Simulation summary

[GGA-PBEsol] CoIr₃ (Pm-3m, #221), lattice parameters set to Ir₃Rh values (remark: doubtful): Fermi velocity averaged over the Fermi surface = 3.551 10⁵ m/s
[HSE06] Pb5HgSe3Te3 (P3m1) (remark: without LO-TO splitting): highest Γ-point phonon frequency = 139 1/cm
[r²SCAN] Mg₅Se₃Te₂ (Imm2, #44): computed energy gap = 2.51 eV
[LDA] Al₄N₃P (Pm, #6), +3% (001) biaxial strain, out-of-plane dimension fixed: strain-induced change in total energy = 23.43 meV atom⁻¹, ⟨σ∥⟩ (tension positive) = 9.717 GPa